HSE06+SOC predicts that electrons in the conduction band of BaAl2(P2O7)2 (P-1) has an absolute Seebeck coefficient S(T = 300 K) at doping level N = 1e+18 cm⁻³ of -434 μV/K, an absolute Seebeck coefficient S(T = 300 K) at doping level N = 1e+19 cm⁻³ of -241 μV/K, an absolute Seebeck coefficient S(T = 300 K) at doping level N = 1e+20 cm⁻³ of -84 μV/K and an absolute Seebeck coefficient S(T = 300 K) at doping level N = 1e+21 cm⁻³ of -14 μV/K. DFT-r2SCAN gives YBi(PO4)2 (I-4m2) a √⟨u_c²⟩ of O at 298 K of 0.074 Å and a 298 K rms displacement ⟨u_⊥c²⟩^(1/2) of oxygen atoms of 0.097 Å.